At the HSE level, Au migration by the interstitial mechanism in wurtzite GaN (P63mc) (path: the lowest for long-range travel within one plane, charge +1) (remark: not checked against measurements) shows a lowest principal value of the migration dipole tensor, P_saddle − ⟨P_ground⟩ with the ground state averaged over its orientations (positive when it dilates the lattice) of -8.4 eV, a middle principal value of the elastic dipole difference between the transition state and the orientational average of the ground state, positive for expansion of -0.8 eV and a ΔP_max, largest principal elastic dipole of the transition state after subtracting the orientation-averaged ground-state dipole (positive for dilatation of the crystal) of 13.8 eV.
According to HSE, interstitial titanium (Tiᵢ) diffusion in 3C-SiC (path: the lowest for long-range travel, charge +4) (remark: not checked against measurements) has a lowest principal value of the migration dipole tensor, P_saddle − ⟨P_ground⟩ with the ground state averaged over its orientations (positive when it dilates the lattice) of -16.3 eV, a middle principal value of the elastic dipole difference between the transition state and the orientational average of the ground state, positive for expansion of 9.2 eV and a ΔP_max, largest principal elastic dipole of the transition state after subtracting the orientation-averaged ground-state dipole (positive for dilatation of the crystal) of 9.2 eV.
At the HSE level, interstitial cobalt (Coᵢ) diffusion in wurtzite AlN (path: the lowest for long-range travel within one plane, charge +1) (remark: the supercell may bias an open shell's anisotropy; not checked against measurements) shows a lowest principal value of the migration dipole tensor, P_saddle − ⟨P_ground⟩ with the ground state averaged over its orientations (positive when it dilates the lattice) of 2.2 eV, a middle principal value of the elastic dipole difference between the transition state and the orientational average of the ground state, positive for expansion of 3.7 eV and a ΔP_max, largest principal elastic dipole of the transition state after subtracting the orientation-averaged ground-state dipole (positive for dilatation of the crystal) of 18.4 eV.
At the GGA-PBEsol level, diffusion of the Nb_Zr-V_Zr complex in monoclinic ZrO₂ (P2₁/c) (path: the lowest for long-range travel along one line, charge -3) (remark: a rival form or path lies close; not checked against measurements) shows a lowest principal value of the migration dipole tensor, P_saddle − ⟨P_ground⟩ with the ground state averaged over its orientations (positive when it dilates the lattice) of -7.7 eV, a middle principal value of the elastic dipole difference between the transition state and the orientational average of the ground state, positive for expansion of 7.3 eV and a ΔP_max, largest principal elastic dipole of the transition state after subtracting the orientation-averaged ground-state dipole (positive for dilatation of the crystal) of 11.5 eV.
According to r²SCAN, interstitial lithium (Liᵢ) diffusion in α-Al₂O₃ (R-3c) (path: the lowest for long-range travel within one plane, charge +1) (remark: a rival form or path lies close; not checked against measurements) has a lowest principal value of the migration dipole tensor, P_saddle − ⟨P_ground⟩ with the ground state averaged over its orientations (positive when it dilates the lattice) of 5.6 eV, a middle principal value of the elastic dipole difference between the transition state and the orientational average of the ground state, positive for expansion of 9.0 eV and a ΔP_max, largest principal elastic dipole of the transition state after subtracting the orientation-averaged ground-state dipole (positive for dilatation of the crystal) of 15.2 eV.
At the HSE level, interstitial tungsten (Wᵢ) diffusion in diamond cubic Si (Fd-3m) (path: the lowest for long-range travel, charge 0) (remark: a change of spin could lower the barrier; the same calculation in r2SCAN missed its lab check) shows a lowest principal value of the migration dipole tensor, P_saddle − ⟨P_ground⟩ with the ground state averaged over its orientations (positive when it dilates the lattice) of 5.7 eV, a middle principal value of the elastic dipole difference between the transition state and the orientational average of the ground state, positive for expansion of 10.6 eV and a ΔP_max, largest principal elastic dipole of the transition state after subtracting the orientation-averaged ground-state dipole (positive for dilatation of the crystal) of 13.2 eV.
At the r²SCAN level, interstitial calcium (Caᵢ) diffusion in monoclinic HfO₂ (path: the lowest for long-range travel within one plane, charge +2) (remark: a rival form or path lies close; not checked against measurements) shows a lowest principal value of the migration dipole tensor, P_saddle − ⟨P_ground⟩ with the ground state averaged over its orientations (positive when it dilates the lattice) of 5.8 eV, a middle principal value of the elastic dipole difference between the transition state and the orientational average of the ground state, positive for expansion of 11.2 eV and a ΔP_max, largest principal elastic dipole of the transition state after subtracting the orientation-averaged ground-state dipole (positive for dilatation of the crystal) of 12.6 eV.
According to GGA-PBEsol, vacancy-mediated niobium self-diffusion in Nb (Im-3m) (path: a nearest-neighbour hop) (remark: an unconfirmed saddle; this method missed its lab check) has a lowest principal value of the migration dipole tensor, P_saddle − ⟨P_ground⟩ with the ground state averaged over its orientations (positive when it dilates the lattice) of -5.9 eV, a middle principal value of the elastic dipole difference between the transition state and the orientational average of the ground state, positive for expansion of 2.8 eV and a ΔP_max, largest principal elastic dipole of the transition state after subtracting the orientation-averaged ground-state dipole (positive for dilatation of the crystal) of 2.8 eV.
According to GGA-PBEsol, interstitial hydrogen (Hᵢ) diffusion in wurtzite BeO (path: the lowest for long-range travel within one plane, charge +1) (remark: a rival form or path lies close; not checked against measurements) has a lowest principal value of the migration dipole tensor, P_saddle − ⟨P_ground⟩ with the ground state averaged over its orientations (positive when it dilates the lattice) of -5.1 eV, a middle principal value of the elastic dipole difference between the transition state and the orientational average of the ground state, positive for expansion of -2.6 eV and a ΔP_max, largest principal elastic dipole of the transition state after subtracting the orientation-averaged ground-state dipole (positive for dilatation of the crystal) of 1.2 eV.
According to GGA-PBEsol, interstitial boron (Bᵢ) diffusion in cubic Sc₂O₃ (path: the lowest for long-range travel, charge +3) (remark: a rival form or path lies close; not checked against measurements) has a lowest principal value of the migration dipole tensor, P_saddle − ⟨P_ground⟩ with the ground state averaged over its orientations (positive when it dilates the lattice) of -10.9 eV, a middle principal value of the elastic dipole difference between the transition state and the orientational average of the ground state, positive for expansion of 1.0 eV and a ΔP_max, largest principal elastic dipole of the transition state after subtracting the orientation-averaged ground-state dipole (positive for dilatation of the crystal) of 1.4 eV.
At the r²SCAN level, interstitial gallium (Gaᵢ) diffusion in sinoite (Si₂N₂O) (path: the lowest for long-range travel along one line, charge +1) (remark: not checked against measurements) shows a lowest principal value of the migration dipole tensor, P_saddle − ⟨P_ground⟩ with the ground state averaged over its orientations (positive when it dilates the lattice) of -3.3 eV, a middle principal value of the elastic dipole difference between the transition state and the orientational average of the ground state, positive for expansion of -0.5 eV and a ΔP_max, largest principal elastic dipole of the transition state after subtracting the orientation-averaged ground-state dipole (positive for dilatation of the crystal) of 7.0 eV.
According to r²SCAN, diffusion of the C_O-V_O complex in hexagonal La₂O₃ (P-3m1) (path: the lowest for long-range travel within one plane, charge 0) (remark: a rival form or path lies close; not checked against measurements) has a lowest principal value of the migration dipole tensor, P_saddle − ⟨P_ground⟩ with the ground state averaged over its orientations (positive when it dilates the lattice) of -9.4 eV, a middle principal value of the elastic dipole difference between the transition state and the orientational average of the ground state, positive for expansion of -1.1 eV and a ΔP_max, largest principal elastic dipole of the transition state after subtracting the orientation-averaged ground-state dipole (positive for dilatation of the crystal) of 2.2 eV.